Calculated properties

Formula & Symmetry & Case & Method & ΔH$_f$ [eV atom⁻¹] & experiment \\
\hline
KCoO$_2$ & P4/mmm, #123 & - & r²SCAN+U & -1.17 & - \\
Ca$_2$Pb & Fm-3m, #225 & - & DFT-PBE & -0.52 & Ca2Pb (Pnma): formation enthalpy -215.6 kJ/mol, or -0.7448 eV/atom \\
La$_3$Ti$_2$N$_5$I$_2$ & P4mm, #99 & - & r²SCANh & -1.51 & - \\
ScSF & P4/nmm, #129 & spin polarisation off & DFT-PBE & -2.69 & - \\